Within r2SCAN, gallium antimonate (I41md) is found to have an elastic stiffness constant C11 of 437 GPa, an elastic stiffness constant C12 of 13.2 GPa, an elastic stiffness constant C13 of 153 GPa, an elastic stiffness constant C33 of 449 GPa, an elastic stiffness constant C44 of 113 GPa and an elastic stiffness constant C66 of 50.4 GPa.

Within r2SCAN+rVV10, Ba2Pt (R-3m) is found to have an elastic stiffness constant C11 of 36.6 GPa, an elastic stiffness constant C12 of 14.0 GPa, an elastic stiffness constant C13 of 9.2 GPa, an elastic stiffness constant C33 of 16.0 GPa, an elastic stiffness constant C44 of 3.8 GPa and an elastic stiffness constant C14 of -1.5 GPa.

Within r2SCAN, CrNiB3 (Cmcm) is found to have an elastic stiffness constant C11 of 413 GPa, an elastic stiffness constant C12 of 114 GPa, an elastic stiffness constant C13 of 139 GPa, an elastic stiffness constant C22 of 580 GPa, an elastic stiffness constant C23 of 135 GPa and an elastic stiffness constant C33 of 559 GPa.

Within r2SCAN, Zr2Cr3Si (Cmcm) is found to have an elastic stiffness constant C44 of 60.2 GPa, an elastic stiffness constant C55 of 76.2 GPa and an elastic stiffness constant C66 of 62.8 GPa.

Mn5Ru6Ga (Cmmm) was studied in r2SCAN, where its elastic stiffness constant C11 equals 384 GPa, its elastic stiffness constant C12 equals 78.1 GPa, its elastic stiffness constant C13 equals 157 GPa, its elastic stiffness constant C22 equals 386 GPa, its elastic stiffness constant C23 equals 158 GPa and its elastic stiffness constant C33 equals 306 GPa.

C8H6Br2Cl2CuN4 (P21/c) was studied in r2SCAN+rVV10, where its elastic stiffness constant C11 equals 18.6 GPa, its elastic stiffness constant C12 equals 6.6 GPa, its elastic stiffness constant C13 equals 8.2 GPa, its elastic stiffness constant C22 equals 49.9 GPa, its elastic stiffness constant C23 equals 15.5 GPa and its elastic stiffness constant C33 equals 26.3 GPa.

Within r2SCAN, Y2Mn3Al (R-3m) is found to have an elastic stiffness constant C11 of 133 GPa, an elastic stiffness constant C12 of 29.2 GPa, an elastic stiffness constant C13 of 28.6 GPa, an elastic stiffness constant C33 of 135 GPa, an elastic stiffness constant C44 of 45.4 GPa and an elastic stiffness constant C14 of 5.4 GPa.

Within r2SCAN, Ba2AgBiO6 (C2/m) is found to have an elastic stiffness constant C46 of -14.2 GPa.

Within r2SCAN+U, FeAuF6 (R-3) is found to have an elastic stiffness constant C11 of 47.7 GPa, an elastic stiffness constant C12 of -5.0 GPa, an elastic stiffness constant C13 of 25.9 GPa, an elastic stiffness constant C33 of 72.1 GPa, an elastic stiffness constant C44 of 43.5 GPa and an elastic stiffness constant C14 of -21.3 GPa.

Within r2SCAN+rVV10, BiIn3Te4 (I4/mmm) is found to have an elastic stiffness constant C11 of 76.1 GPa, an elastic stiffness constant C12 of 36.8 GPa, an elastic stiffness constant C13 of 29.5 GPa, an elastic stiffness constant C33 of 78.7 GPa, an elastic stiffness constant C44 of 10.4 GPa and an elastic stiffness constant C66 of 10.8 GPa.

Within r2SCAN, Ca2ScGaSe5 (Cmc21) is found to have an elastic stiffness constant C44 of 23.9 GPa, an elastic stiffness constant C55 of 31.4 GPa and an elastic stiffness constant C66 of 26.6 GPa.

BaSr3Pt2 (C2/m) was studied in r2SCAN+rVV10, where its elastic stiffness constant C46 equals 2.5 GPa.